First-principles data

Q: What does r2SCAN give for SrGa2O4 in I-4?
A: The bulk modulus B_0 is 62 GPa.

Task: estimate the r2SCAN result for tetragonal Tl4UO5 (thallium uranium oxide) in I4/m.
Answer: shear modulus 20 GPa and E 51 GPa

Task: estimate the r2SCAN result for a (001)-oriented surface of monoclinic Ag4GaTa3O12 (silver gallium tantalum oxide) in P2_1/m.
Answer: surface energy σ 0.8 J/m²

Task: estimate the r2SCAN+rVV10 result for Cu2BeSiSe4 in I-42m.
Answer: mass density 5.12 g/cm³ and atomisation energy per atom 3.94 eV/atom

Task: estimate the r2SCAN result for tetragonal LiLa2CoO6 (lithium lanthanum cobalt oxide) in I4/m (remark: the magnetic order is undecided).
Answer: magnetization M 0.2 μ_B/atom

Q: What does r2SCAN+rVV10 give for a (10-11)-oriented surface of trigonal Na6SeS5 in P31m?
A: The surface energy σ is 0.4 J/m².

Q: What does HSE06 give for La7YGa8O24 in R32?
A: The mass density is 7.14 g/cm³ and the decomposition energy ΔE_d (compound minus competing phases) is 37 meV/atom.

Task: estimate the r2SCAN result for orthorhombic BaMgTe2 (barium magnesium telluride) in Pnma.
Answer: heat of formation -1.6 eV/atom

Task: estimate the r2SCAN, harmonic result for hexagonal Zr2Sn intermetallic in P6_3/mmc.
Answer: lowest zone-centre optical mode frequency calculated with r2SCAN (negative if imaginary) 77 1/cm, r2SCAN frequency of the highest-lying Γ phonon before the LO-TO correction 221 1/cm, lowest r2SCAN vibrational frequency among modes that double the unit cell (negative for an imaginary mode) 66 1/cm, largest imaginary phonon frequency (r2SCAN, given as negative, 0 if none) 0 1/cm, maximum phonon frequency (r2SCAN) 221 1/cm and mean phonon wavenumber at the r²SCAN level 146 1/cm

Q: What does r2SCAN give for Nb9O21(PO4) in I-4?
A: The mass density is 4.48 g/cm³, the decomposition energy ΔE_d (compound minus competing phases) is -8 meV/atom and the atomisation energy per atom is 6.64 eV/atom.

Task: estimate the r2SCAN+rVV10 result for a (130)-oriented surface of orthorhombic SiSe2.
Answer: surface energy σ 0.1 J/m²

Task: estimate the r2SCAN result for Li3Zn2Be2Al3S10 in P1.
Answer: magnetization M 0.0 μ_B/atom

Task: estimate the r2SCAN result for a (110)-oriented surface of tetragonal Zr5Ge4 (zirconium germanide) in P4_12_12.
Answer: surface energy σ 1.6 J/m²

Task: estimate the r2SCAN+rVV10 result for triclinic K8Sr8PbSn7HCl38F in P1.
Answer: decomposition energy ΔE_d (compound minus competing phases) 31 meV/atom

Q: What does HSE06 give for rock-salt BeO?
A: The electron Fermi-surface complexity factor calculated with the HSE06 hybrid functional is 5, the minimum eigenvalue of the electron effective mass tensor at the HSE06 level is 0.44 m_e, the m_e* (HSE06, heaviest direction) is 0.44 m_e, the assured N_v*K* for electrons (HSE06) is 5, the assured DOS mass m_d* for electrons from HSE06 is 1.27 m_e and the HSE06 minimum same-k energy spacing from the lowest conduction band to the next near the conduction band minimum (up to 5 eV) is 4.42 eV.

Task: estimate the r2SCAN result for a (011)-oriented surface of orthorhombic NiIrGe3 (nickel iridium germanide) in Pnma (remark: on (011), S next to Ge, H to Ir).
Answer: final-state energy for H2S dissociation onto adjacent sites (r2SCAN) -0.94 eV